Computed values

With PBE+D3(BJ), we obtain for Sn3Ge3N8 (C2) (+1% uniaxial strain along [100]) a calculated E_gap of 0.53 eV.